When a nearest-neighbor S_O–Si_Hf pair in monoclinic HfO2 [P21/c] (charge -1, spin 1/2, on the O site with 4 Hf at a mean 2.20 Å, about C1 symmetry, nucleus: Hf with 6 O at 2.03 to 2.21 Å and 1 S at 2.50 Å, 4.33 Å from the atom with the most spin) is calculated with DD-PBE0 on HSE06 geometries (remark: this charge is never the stable one), the local spin population from Voronoi analysis is 0.056 electrons.
We ran r2SCAN on HSE06 geometries on a nearest-neighbor As_Si–Sc_Si pair in 4H-SiC [P63mc] (4H polytype, charge +1, spin 1/2, on the hexagonal site of Si and the quasi-cubic site of Si, about Cs symmetry, nucleus: Si with 4 C at 1.86 to 1.90 Å, 1.88 Å from the atom with the most spin) and found that its local spin population from Voronoi analysis is 0.002 electrons.